DFT results

1. A-lanthanum oxide, F-on-O substitution, charge 0, spin 1/2, on the O site with 6 La at a mean 2.73 Å, about C3v symmetry, nucleus: La with 7 O at 2.35 to 2.73 Å, 3.88 Å from the atom with the most spin, mean of 3 alike: PBEsol on HSE06 geometries (remark: hardly checked against measurements for such a metal; this charge is never the stable one; the defect's images may have set the spin's place; the orbital term is left out, and may be large; the isotropic part lacks core polarization) isotropic ¹³⁹La hyperfine coupling a 2.88 MHz, axial ¹³⁹La hyperfine coupling b (A∥ = a + 2b) -0.09 MHz